Within LDA, a parallel bilayer of WSe2 sliding from AbA BcB to AbA CaC stacking (under a vertical pressure of 0.5 GPa, sites lettered from the bottom, anions in capitals) (remark: not checked against measurements) is found to have a 2D elastic stiffness constant C11 of the monolayer of 133.7 N/m and a 2D elastic stiffness constant C12 of the monolayer of 23.4 N/m.